With r2SCAN+rVV10, we obtain for a single Cr adatom on the W(110) surface (remark: functionals disagree on its spin) a distance to the nearest W atom (at the easiest hop's saddle) of 2.61 Å, a height above the clean surface's outermost atom (at the easiest hop's saddle) of 2.18 Å, a Bader charge (at the easiest hop's saddle) of 0.37 e and a magnitude of its Hirshfeld spin moment (at the easiest hop's saddle) of 4.22 μB.